First-principles data

Within MACE-MPA-0 (machine-learned potential), A15 Cr3Si ((001)-plane biaxial strain: +2%) is found to have an energy relative to the unstrained cell of 13.42 meV/atom and a mean in-plane stress, positive in tension of 9.125 GPa.